When EtSH adsorbed on bare 4H-SiC(11-20) (coverage 0.93 per nm², reacted: split into C2H5S (on Si) and H (on C), 1 S-H bond opened) is calculated with RPBE-D3//r2SCAN+rVV10 (remark: the same calculation in r2SCAN+rVV10 missed its lab check; other products may be lower), the ΔE_ads, reactive, from the gas phase (exothermic < 0) is -2.97 eV.